| compound | space group | system | theory | remark | result |
|---|---|---|---|---|---|
| Zn₂AsBr | P-4m2, No. 115 | - | TASK | doubtful | hole effective mass (harmonic mean over directions) 0.419 m_0 |
| CaCoS₂O₈ | C2/m, No. 12 | - | LDA | doubtful: it includes the strain energy of another functional's geometry | formation energy from the elements -1.91 eV per atom |
| Ge₄AsP₃ | I4mm, No. 107 | - | vdW-DF3-opt1 | - | volume per atom 18.5 Å^3/atom |
| AlGaN₂ | P4/mmm, No. 123 | 3 + 3 superlattice | GGA-PBEsol | - | volume per atom 8.9 Å^3/atom |
| fluorite-type PtSn2 | Fm-3m | +2.4% biaxial strain in the (110) plane | PET-OMAD-S (machine-learned potential) | - | lowest Γ-point phonon frequency excluding acoustic modes (imaginary reported as negative) 110.6 cm-1 |
| WMo₃Se₈ | P-6m2, No. 187 | - | rVV10 | - | volume per atom 21.3 Å^3/atom |
| ZnReO₃ | R-3, No. 148 | - | SevenNet-0 (machine-learned potential) | doubtful: it relaxed to a cell whose proportions differ from the given one's by over 8% | volume per atom 11.1 Å^3/atom |
| CaMgAgY | F-43m | - | GGA-PBEsol | - | lowest Γ-point phonon frequency excluding acoustic modes (imaginary reported as negative) 73.89 cm-1 |